TASK run on interstitial C near the interface of nitrided SiO2 on the polar faces of 4H-SiC, 5.4 Å into the 4H-SiC from interface 2, the C face, (000-1), of 4H-SiC against nitrided SiO2, bonded to 1 C + 2 Si at charge +2, bonded to 4 Si at charge -2 (remark: one site in one model; the defect moves or rebonds away from this site; its depth differs with its charge; the same calculation in HSE06 missed its lab check) finished: transition level above valence band of 4H-SiC (-1/-2) = 2.65 eV